{"formula": "amorphous gallium-zinc oxide (2:1 Ga:Zn)", "case": "O atom (bonded to 2 Ga and 1 Zn at 1.85 to 1.98 Å), non-defective cell, melt-quench realization 1", "xc": "LAK on r2SCAN geometries", "remark": "such values missed their lab check; a learned potential made the glass", "C_Q (e²qQ/h) of ¹⁷O [MHz]": 3.91}
{"formula": "amorphous In₂O₃ (a-In₂O₃)", "case": "O atom (bonded to 3 In; 2.65 Å from the defect) at interstitial H (charge +1; as a hydroxyl; nearest metals In at 2.7 Å, In at 2.7 Å, In at 2.7 Å, In at 2.8 Å and In at 2.9 Å)", "xc": "LAK on r2SCAN geometries", "remark": "such values missed their lab check; a learned potential made the glass", "C_Q (e²qQ/h) of ¹⁷O [MHz]": 4.51}
{"formula": "amorphous indium-zinc oxide (5:1 In:Zn)", "case": "O atom (bonded to 4 In at 2.09 to 2.40 Å) (the higher in coupling of 2 such), non-defective cell, melt-quench realization 2", "xc": "r2SCAN", "remark": "such values missed their lab check; a learned potential made the glass", "C_Q (e²qQ/h) of ¹⁷O [MHz]": 4.72, "asymmetry parameter of the nuclear quadrupole interaction": 0.17}
{"formula": "a-InGaZnO₄ model prepared by cooling at 270 K/ps", "case": "O atom (bonded to 2 In and 1 Zn; to 3 In and 2 Zn without the defect; 3.19 Å from the defect) at an O vacancy (charge +2; the missing O was bonded to 3 In and 1 Zn; nearest metals In at 1.8 Å, Zn at 2.2 Å, In at 2.4 Å, In at 2.6 Å and Zn at 3.3 Å)", "xc": "HSE06 on r2SCAN geometries", "remark": "such values missed their lab check; a learned potential made the glass; includes a lasting rearrangement of the glass", "C_Q (e²qQ/h) of ¹⁷O [MHz]": 3.57}
{"formula": "a-In–Ga–Zn–O with cation ratio In:Ga:Zn = 10:1:1", "case": "O atom (bonded to 2 In, 1 Ga and 1 Zn at 1.83 to 2.22 Å), non-defective cell, melt-quench realization 2", "xc": "r2SCAN with semicore states", "remark": "such values missed their lab check; a learned potential made the glass; the sign means little, as η is near 1", "C_Q (e²qQ/h) of ¹⁷O [MHz]": -2.05}
{"formula": "a-In–Ga–Zn–O with cation ratio In:Ga:Zn = 1:1:2", "case": "O atom (bonded to 3 In and 1 Zn; 2.82 Å from the defect) at an O vacancy (charge 0; the missing O was bonded to 3 In and 1 Zn; nearest metals In at 1.8 Å, Zn at 1.8 Å, In at 2.2 Å, In at 2.9 Å and Zn at 3.7 Å)", "xc": "HSE06 on r2SCAN geometries", "remark": "such values missed their lab check; a learned potential made the glass", "C_Q (e²qQ/h) of ¹⁷O [MHz]": 3.90}
{"formula": "a-In–Ga–Zn–O with cation ratio In:Ga:Zn = 1:2:1", "case": "O atom (bonded to 1 In and 2 Ga; 2.78 Å from the defect) at interstitial H (charge -1; as H on metal; nearest metals Zn at 1.8 Å, In at 1.9 Å, Zn at 2.8 Å, Ga at 3.0 Å and Zn at 3.2 Å)", "xc": "r2SCAN", "remark": "such values missed their lab check; a learned potential made the glass; usually not the lowest form at this charge; includes a lasting rearrangement of the glass", "C_Q (e²qQ/h) of ¹⁷O [MHz]": 3.78, "asymmetry parameter of the nuclear quadrupole interaction": 0.73}
{"formula": "amorphous indium-gallium oxide (3:1 In:Ga)", "case": "O atom (bonded to 3 In; 3.14 Å from the defect) at an O vacancy (charge 0; the missing O was bonded to 2 In and 2 Ga; nearest metals Ga at 1.8 Å, In at 1.9 Å, Ga at 2.2 Å, In at 2.7 Å and Ga at 3.3 Å)", "xc": "LAK on r2SCAN geometries", "remark": "such values missed their lab check; a learned potential made the glass; it may ionize in a larger cell", "C_Q (e²qQ/h) of ¹⁷O [MHz]": -3.33}
{"formula": "amorphous indium-zinc oxide (1:1 In:Zn)", "case": "O atom (bonded to 3 In and 1 Zn; to 4 In and 1 Zn without the defect; 3.10 Å from the defect) at an O vacancy (charge +2; the missing O was bonded to 4 In; nearest metals In at 1.8 Å, In at 2.3 Å, In at 2.7 Å, In at 2.7 Å and In at 3.4 Å)", "xc": "HSE06 on r2SCAN geometries", "remark": "such values missed their lab check; a learned potential made the glass; the structure isn't a minimum in HSE06; includes a lasting rearrangement of the glass", "C_Q (e²qQ/h) of ¹⁷O [MHz]": 5.43}
{"formula": "a-In–Ga–Zn–O with cation ratio In:Ga:Zn = 2:2:1", "case": "O atom (bonded to 1 In, 2 Ga and 1 Zn; 3.81 Å from the defect) at interstitial H (charge -1; as H on metal; nearest metals In at 1.8 Å, In at 2.0 Å, Ga at 2.8 Å, In at 3.1 Å and Zn at 3.2 Å)", "xc": "HSE06 on r2SCAN geometries", "remark": "such values missed their lab check; a learned potential made the glass; usually not the lowest form at this charge", "C_Q (e²qQ/h) of ¹⁷O [MHz]": 4.01}
{"formula": "a-In–Ga–Zn–O with cation ratio In:Ga:Zn = 5:1:3", "case": "O atom (bonded to 3 In and 1 Zn; 3.62 Å from the defect) at interstitial H (charge +1; as a hydroxyl; nearest metals Zn at 2.3 Å, Zn at 2.6 Å, In at 2.6 Å, In at 2.6 Å and Ga at 2.8 Å)", "xc": "r2SCAN", "remark": "such values missed their lab check; a learned potential made the glass", "C_Q (e²qQ/h) of ¹⁷O [MHz]": -0.81, "asymmetry parameter of the nuclear quadrupole interaction": 0.53}
{"formula": "a-In–Ga–Zn–O with cation ratio In:Ga:Zn = 5:1:6", "case": "O atom (bonded to 1 In and 3 Zn; 2.96 Å from the defect) at an O vacancy holding one H (charge +1; as H on metal; the missing O was bonded to 4 In; nearest metals In at 1.9 Å, In at 2.3 Å, In at 2.3 Å, In at 2.4 Å and In at 3.8 Å)", "xc": "LAK on r2SCAN geometries", "remark": "such values missed their lab check; a learned potential made the glass", "C_Q (e²qQ/h) of ¹⁷O [MHz]": -2.37}
{"formula": "a-In–Ga–Zn–O with cation ratio In:Ga:Zn = 2:1:1", "case": "O atom (bonded to 3 In and 1 Ga; 3.26 Å from the defect) at an O vacancy holding two H (charge +2; as one H on metal and a hydroxyl; the missing O was bonded to 3 In; nearest metals In at 1.9 Å, In at 2.1 Å, In at 2.3 Å, In at 3.1 Å and Ga at 3.3 Å)", "xc": "r2SCAN", "remark": "such values missed their lab check; a learned potential made the glass", "C_Q (e²qQ/h) of ¹⁷O [MHz]": -2.18, "asymmetry parameter of the nuclear quadrupole interaction": 0.62}
{"formula": "amorphous In-Ga-Zn oxide (In:Ga:Zn = 3:1:1)", "case": "O atom (bonded to 3 In at 2.06 to 2.14 Å), defect-free, quenched sample 1", "xc": "r2SCAN", "remark": "such values missed their lab check; a learned potential made the glass", "C_Q (e²qQ/h) of ¹⁷O [MHz]": 5.07, "asymmetry parameter of the nuclear quadrupole interaction": 0.57}
{"formula": "amorphous In-Ga-Zn oxide (In:Ga:Zn = 3:2:1)", "case": "O atom (bonded to 1 In, 2 Ga and 1 Zn; to 1 In, 1 Ga and 1 Zn without the defect; 2.60 Å from the defect) at interstitial H (charge -1; as H on metal; nearest metals Ga at 1.6 Å, In at 2.5 Å, In at 2.7 Å, Ga at 3.2 Å and Ga at 3.3 Å)", "xc": "LAK on r2SCAN geometries", "remark": "such values missed their lab check; a learned potential made the glass; usually not the lowest form at this charge; includes a lasting rearrangement of the glass", "C_Q (e²qQ/h) of ¹⁷O [MHz]": 2.58}
{"formula": "a-In–Ga–Zn–O with cation ratio In:Ga:Zn = 2:1:2", "case": "O atom (bonded to 2 In and 1 Ga; to 3 In and 1 Ga without the defect; 2.84 Å from the defect) at an O vacancy holding one H (charge +1; as H on metal; the missing O was bonded to 1 In, 1 Ga and 1 Zn; nearest metals Ga at 1.8 Å, Zn at 1.9 Å, In at 2.2 Å, In at 3.5 Å and Ga at 3.5 Å)", "xc": "LAK on r2SCAN geometries", "remark": "such values missed their lab check; a learned potential made the glass", "C_Q (e²qQ/h) of ¹⁷O [MHz]": 2.95}
{"formula": "amorphous indium-gallium oxide (1:1 In:Ga)", "case": "O atom (bonded to 4 In; 2.96 Å from the defect) at interstitial H (charge -1; as a hydroxyl; nearest metals Ga at 2.4 Å, In at 2.6 Å, Ga at 2.9 Å, Ga at 3.0 Å and Ga at 3.1 Å)", "xc": "r2SCAN", "remark": "such values missed their lab check; a learned potential made the glass; metals trap two of the electrons, and in HSE06 such forms are almost never as stable as charge +1; includes a lasting rearrangement of the glass", "C_Q (e²qQ/h) of ¹⁷O [MHz]": 2.74, "asymmetry parameter of the nuclear quadrupole interaction": 0.50}
{"formula": "a-In–Ga–Zn–O with cation ratio In:Ga:Zn = 4:2:3", "case": "O atom (bonded to 1 In, 1 Ga and 2 Zn; 3.80 Å from the defect) at interstitial H (charge +1; as a hydroxyl; nearest metals Zn at 2.3 Å, Zn at 2.6 Å, Zn at 2.7 Å, In at 2.8 Å and In at 2.8 Å)", "xc": "HSE06 on r2SCAN geometries", "remark": "such values missed their lab check; a learned potential made the glass", "C_Q (e²qQ/h) of ¹⁷O [MHz]": -1.75}
{"formula": "amorphous indium-gallium oxide (1:2 In:Ga)", "case": "O atom (bonded to 1 In and 2 Ga; 2.90 Å from the defect) at interstitial H (charge +1; as a hydroxyl; nearest metals Ga at 2.5 Å, In at 2.6 Å, In at 2.6 Å, In at 2.9 Å and In at 2.9 Å)", "xc": "HSE06 on r2SCAN geometries", "remark": "such values missed their lab check; a learned potential made the glass; includes a lasting rearrangement of the glass", "C_Q (e²qQ/h) of ¹⁷O [MHz]": 5.28}
{"formula": "a-In–Ga–Zn–O with cation ratio In:Ga:Zn = 1:4:1", "case": "O atom (bonded to 2 In and 2 Ga; 3.55 Å from the defect) at an O vacancy holding two H (charge +2; as one H on metal and a hydroxyl; the missing O was bonded to 3 Ga; nearest metals Ga at 1.8 Å, Ga at 2.4 Å, Ga at 2.8 Å, Ga at 2.9 Å and Ga at 3.1 Å)", "xc": "HSE06 on r2SCAN geometries", "remark": "such values missed their lab check; a learned potential made the glass; the sign means little, as η is near 1", "C_Q (e²qQ/h) of ¹⁷O [MHz]": -2.21}
{"formula": "a-In–Ga–Zn–O with cation ratio In:Ga:Zn = 1:3:2", "case": "O atom (bonded to 1 Ga and 3 Zn at 1.81 to 2.04 Å), non-defective cell, melt-quench realization 4", "xc": "r2SCAN", "remark": "such values missed their lab check; a learned potential made the glass; the sign means little, as η is near 1", "C_Q (e²qQ/h) of ¹⁷O [MHz]": 2.70, "asymmetry parameter of the nuclear quadrupole interaction": 0.92}
{"formula": "amorphous indium-zinc oxide (1:3 In:Zn)", "case": "O atom (bonded to 2 In and 2 Zn at 1.98 to 2.20 Å), non-defective cell, melt-quench realization 1", "xc": "r2SCAN with semicore states", "remark": "such values missed their lab check; a learned potential made the glass", "C_Q (e²qQ/h) of ¹⁷O [MHz]": 2.21}
{"formula": "a-In–Ga–Zn–O with cation ratio In:Ga:Zn = 4:1:1", "case": "O atom (bonded to 3 In and 1 Ga at 2.00 to 2.42 Å), non-defective cell, melt-quench realization 4", "xc": "LAK on r2SCAN geometries", "remark": "such values missed their lab check; a learned potential made the glass", "C_Q (e²qQ/h) of ¹⁷O [MHz]": -3.55}
{"formula": "amorphous indium-gallium oxide (1:5 In:Ga)", "case": "O atom (bonded to 3 Ga; 3.21 Å from the defect) at interstitial H (charge -1; as a hydroxyl; nearest metals Ga at 2.3 Å, Ga at 2.4 Å, In at 2.6 Å, Ga at 2.8 Å and Ga at 3.0 Å)", "xc": "HSE06 on r2SCAN geometries", "remark": "such values missed their lab check; a learned potential made the glass; metals trap two of the electrons, and in HSE06 such forms are almost never as stable as charge +1", "C_Q (e²qQ/h) of ¹⁷O [MHz]": 4.52}
{"formula": "amorphous indium-zinc oxide (1:2 In:Zn)", "case": "O atom (bonded to 3 Zn; 3.24 Å from the defect) at an O vacancy holding two H (charge +2; as one H on metal and a hydroxyl; the missing O was bonded to 2 In and 2 Zn; nearest metals Zn at 2.0 Å, In at 2.1 Å, In at 2.6 Å, Zn at 3.0 Å and Zn at 3.0 Å)", "xc": "LAK on r2SCAN geometries", "remark": "such values missed their lab check; a learned potential made the glass", "C_Q (e²qQ/h) of ¹⁷O [MHz]": 4.40}
{"formula": "amorphous Ga-Zn oxide (Ga:Zn = 1:5)", "case": "O atom (bonded to 4 Zn; 2.42 Å from the defect) at an O vacancy (charge +2; the missing O was bonded to 4 Zn; nearest metals Zn at 1.9 Å, Zn at 2.4 Å, Zn at 2.7 Å, Zn at 2.8 Å and Ga at 3.1 Å)", "xc": "HSE06 on r2SCAN geometries", "remark": "such values missed their lab check; a learned potential made the glass; includes a lasting rearrangement of the glass", "C_Q (e²qQ/h) of ¹⁷O [MHz]": -1.84}
{"formula": "amorphous indium-zinc oxide (2:1 In:Zn)", "case": "O atom (bonded to 3 In and 1 Zn; 3.30 Å from the defect) at interstitial H (charge -1; as H on metal; nearest metals In at 1.8 Å, In at 2.1 Å, In at 2.7 Å, Zn at 3.1 Å and Zn at 3.4 Å)", "xc": "LAK on r2SCAN geometries", "remark": "such values missed their lab check; a learned potential made the glass; usually not the lowest form at this charge", "C_Q (e²qQ/h) of ¹⁷O [MHz]": -1.20}
{"formula": "amorphous Ga2O3", "case": "O atom (bonded to 3 Ga; 3.01 Å from the defect) at an O vacancy holding one H (charge -1; as H on metal; the missing O was bonded to 3 Ga; nearest metals Ga at 1.6 Å, Ga at 1.6 Å, Ga at 2.1 Å, Ga at 3.3 Å and Ga at 3.4 Å)", "xc": "LAK on r2SCAN geometries", "remark": "such values missed their lab check; a learned potential made the glass; metals trap two of the electrons, and in HSE06 such forms are almost never as stable as charge +1", "C_Q (e²qQ/h) of ¹⁷O [MHz]": 3.92}